DFT results

Formula & Symmetry & Case & Method & Remark & Result \\
\hline
MnRh2In & P4/mmm & +1% biaxial strain in the (001) plane & SevenNet-0 (machine-learned potential) & - & volume per atom 16 Å^3/atom \\
FeCo2Te4 & C2/m & - & PBEsol+DMFT & - & maximum long-time d-shell magnetic moment in the paramagnetic phase 0.679 μB; largest instantaneous d-shell magnetic moment 1.756 μB; quasiparticle mass renormalization 1.636 \\
Sc5Co4Ga & P4/mmm & +2.4% uniaxial strain along [100] & SevenNet-l3i5 (machine-learned potential) & - & total energy per atom referenced to zero strain 2.680 meV per atom; uniaxial stress σ (positive in tension) 2.196 GPa \\
C14H10N4O4 & P-1, no. 2 & under uniaxial strain of -2.4% in the [100] direction & r2SCAN+D3(BJ) & - & largest C–ligand distance in the first coordination shell 1.424 angstrom \\
Pd3Ge & I4/mcm, no. 140 & at 9 GPa & WC & doubtful: the average over energy may be far from the value at the Fermi level itself, and can even change the other way & electronic DOS in a window of about ±0.4 eV centered on the Fermi energy 0.303 states/eV per atom \\
SnCoCuTe4 & Imma, no. 74 & - & PET-OMat-S (machine-learned potential) & without LO-TO splitting & top zone-centre optical mode 217 1/cm \\
AgAu3 & Pmm2, no. 25 & - & DFT-PBEsol & - & Fermi-surface average of vF 10.61 10⁵ m/s \\
Bi2Eu2Yb2O & I4/mmm, no. 139 & +4.5% biaxial (001) strain at constant perpendicular cell length & DFT-PBEsol & 4f levels left out & calculated Eg 0.0 eV \\